single Co atom on freestanding 1T-ZrS2 monolayer with one S vacancy in the top S layer (transition state for permeation through the layer) was studied in r²SCAN+rVV10, where its z coordinate relative to the sheet's mid-plane equals 0.35 Å, its Co Bader charge equals -0.16 e, its minimum Co–Zr separation equals 2.35 Å, its minimum Co–S separation equals 2.44 Å and its sheet distortion energy (E_dist) equals 0.38 eV.
Within harmonic transition-state theory on rev-vdW-DF2, the step c-[CH(O)CH2CH2CHCHCH](ad) → chd(ad) + O(ad) on the (10-11) facet of Ru (chd: 1,3-cyclohexadiene) (remark: this method missed its lab check on barriers) is found to have a log10(k_1/s⁻¹), forward step, T = 200 °C of 9.0, a log10(k_1/s⁻¹), forward step, T = 300 °C of 9.8, a log10(k_1/s⁻¹), forward step, T = 400 °C of 10.5 and a log10 k_b (s⁻¹ per site, unit coverages) at 300 °C of 0.3.
Within r²SCAN+rVV10, adsorption structure of SiH2I2 on bare, non-hydroxylated α-Al2O3(0001) (adsorbed as the whole molecule, 0.73 per square nanometre) (remark: not checked against measurements; at best metastable, as a reacted form is lower in r2SCAN+rVV10) is found to have an E_ads (negative for stable adsorption) of -1.43 eV.
P42/nmc tetragonal HfO2 containing 6.25% titanium on the metal sites (in-plane lattice fixed to the polar phase's (001) plane at -3% biaxial strain, most stable orientation of this phase, one Hf30Ti2O64 special quasirandom structure) was studied in HSE06 on r²SCAN+rVV10 geometries (remark: the same calculation in r2SCAN+rVV10 missed its lab check; the tetragonal cell is distorted, and is tetragonal only on average), where its total energy relative to the ferroelectric orthorhombic (Pca2_1) film equals 5.1 meV per formula unit.